ZrRuSi [P-62m, No. 189], (10-11) surface plane
functional: r²SCAN
surface energy σ: 2.40 J/m^2

Li3Zn3Ge6O16 [P21, No. 4]
functional: r²SCAN
bulk modulus K: 148 GPa

Ta3Pd [Pm-3n, No. 223], (100) surface plane
functional: r²SCAN
surface energy σ: 2.78 J/m^2

TlHfF5 [P21/c, No. 14]
functional: r²SCAN
atomic volume: 14.8 Å³/atom

Mg4Al [Immm]
functional: r2SCAN+rVV10
D_calc: 1.96 g/cm3
decomposition energy ΔEd (compound minus competing phases): 34 meV atom⁻¹
cohesive energy (E_coh): 2.18 eV/atom
DOS at the Fermi level: 0.36 per eV per atom

BaTaO3 [Pm-3m, No. 221], (111) surface plane
functional: r²SCAN
electron work function: 2.44 eV

Hf2CuN [Cmcm, No. 63]
functional: GGA-PBEsol
shear modulus μ: 91 GPa
Young's modulus of elasticity: 234 GPa

ScAl2Si [P4/mmm, No. 123]
functional: r²SCAN
bulk modulus K: 92 GPa

KSi3As3 [Pbam]
functional: the study of doping limits (r2SCAN, against HSE06's band edges)
n-type doping limit below the CBM: 0.06 eV
p-type doping limit above the VBM: -0.16 eV
larger of the n-type and p-type doping limits: 0.06 eV

CsCl-type ScCu, (110) surface plane
functional: RPBE
ΔE_O (RPBE): -2.41 eV

Na6MgAl4Si13O36 [C2]
functional: derived from HSE06, and from the study of self-trapping (r2SCAN, with the carrier's self-interaction removed), with any spin-orbit correction
calculated band gap (including any spin-orbit correction) minus the self-trapped hole level depth: 4.50 eV

HfZr2Si2 [P4/mbm, No. 127], (001) surface plane
functional: r²SCAN
r2SCAN molecular adsorption energy of CH4: -0.18 eV